Crystal; Space group; Case; Theory; Remark; 0 K emission peak width (FWHM) for capture of a VBM hole by the -4 charge state [eV]
monoclinic HfO2; P2_1/c; substitutional rhenium impurity at the hafnium site, spin magnetic moments of 0 and 1 μB in charge states -3 and -4, respectively, metastable in charge state -3; DD-r2SCAN; "one charge is never the lowest (negative U); a lower electronic state was found; the host also self-traps holes; such values missed their lab check"; 0.50